HSE06-D3(BJ)//r2SCAN+rVV10 gives a neutral Te atom on As's site in clean GaAs(111)B-2×2 (1.66 nm² cell) (remark: r2SCAN+rVV10 missed its lab check) a layer-5-to-adatom-position segregation energy, negative if favored of -0.53 eV, a ΔE(5 → 1, threefold site) for segregation between atomic layers (negative if favourable) of -0.66 eV and an E$_{seg}$ (atomic layer 5 → 3, negative if favorable) of -0.18 eV.
HSE06 on r2SCAN geometries predicts that Be on Ga's site at the coherent twin boundary on (111) in GaSb (F-43m) (a rotation twin, charge -1) (remark: not checked against measurements) has a dopant segregation energy at the site closest to the fault plane, taken from the side of the polar fault with the lower dopant energy, negative values meaning segregation is favored of 0.037 eV and a dopant segregation energy at the most favorable site near the fault, taken from the side of the polar fault with the lower dopant energy, negative values meaning segregation is favored of 0.008 eV.